[a learned potential, on a structure that the potential relaxed and DFT didn't] CaV2O6 in Cmcm: volume after relaxation with a machine-learning interatomic potential instead of DFT = 15.19 Å3/atom, formation energy from a machine-learning potential on its own relaxed structure without DFT relaxation = -2.668 eV per atom, ΔE_MLIP vs. competing phases (MLIP-relaxed, not DFT-relaxed) = 47 meV per atom; vs measured: CaV2O6 (C2/m): formation enthalpy -2330 kJ/mol (298 K)
[r²SCAN+DMFT at 600 K with a fixed double counting, paramagnetic] FeB-type MnB in Pnma, double counting: fixed, bands: r2scan, kelvin: 600: paramagnetic DMFT band gap = 0.0 eV; vs measured: MnB (Pnma): band gap 0 eV (a metal, no gap)
[DFT-r2SCAN] Ca3IrO5 in P-1 (remark: the magnetic order is undecided): net spin moment = 0.11 μB per atom
[r²SCAN+U] Na2FeAlMo2O10 in P-1: bulk modulus B0 = 114 GPa